Computed values

orthorhombic W₂TiCN₂ (Amm2, no. 38) | BLYP (remark: doubtful: it includes the strain energy of another functional's geometry) | formation energy -0.6 eV atom⁻¹
Au2Al2SeS3 (C2) | r2SCAN | formation energy -0.7 eV atom⁻¹
orthorhombic Cu₃SbTe₂S₂ (Cmm2, no. 35) | r2SCAN | formation energy -0.2 eV atom⁻¹
ZrPtGe (F-43m) | r2SCAN-L | formation energy -1.0 eV atom⁻¹
CdSnGeZnO4 (Pm) | HSE06 (remark: doubtful: it includes the strain energy of another functional's geometry) | formation energy -1.1 eV atom⁻¹
cubic AuCa₂P (Fm3̄m, no. 225) | LDA | formation energy -1.0 eV atom⁻¹
tetragonal Na₂O (P4₂/mnm, no. 136) | PBEsol | formation energy -1.2 eV atom⁻¹; vs experiment: Na2O (anti-fluorite, Fm-3m): formation enthalpy -99.4 kcal/mol (298 K)
hexagonal GaNaSi (P6₃/mmc, no. 194) | HSE06 | formation energy -0.1 eV atom⁻¹
SnGe2SSeTe (Cm) | MACE-MPA-0 (machine-learned potential) | formation energy -0.2 eV atom⁻¹
orthorhombic GeMo₃C₃Sn (Amm2, no. 38) | vdW-DF-cx (remark: doubtful: it includes the strain energy of another functional's geometry) | formation energy 0.6 eV atom⁻¹
La2Au2S5O (P1) | optB88-vdW | formation energy -1.4 eV atom⁻¹
cubic VHf₃C₄ (Pm3̄m, no. 221) | LAK | formation energy -0.8 eV atom⁻¹